Task: estimate the DFT (PBEsol) result for Li5 P1 S1 (space group P4/mmm, tetragonal).
Answer: harmonic mean of the directional hole effective masses 0.432 m₀, arithmetic mean of the Voigt and Reuss shear moduli 38.78 GPa, modulus of elasticity (Hill average) 89.86 GPa, elastic stiffness coefficient c11 109.0 GPa and elastic stiffness coefficient c12 -1.14 GPa

Task: estimate the PBEsol+DMFT result for Cr1 Cu4 (space group I4/m, tetragonal) (fixed CrIr4 cell).
Answer: largest local d moment surviving at long times in the paramagnet 4.219 Bohr magnetons and highest instantaneous on-site magnetic moment of the d electrons 4.318 Bohr magnetons